At the vdW-DF2 level, EtOH adsorbed on bare Cu(110) (coverage 0.93 per nm², intact) shows a shortest O(adsorbate)-Cu(surface) bond length of 2.23 angstrom.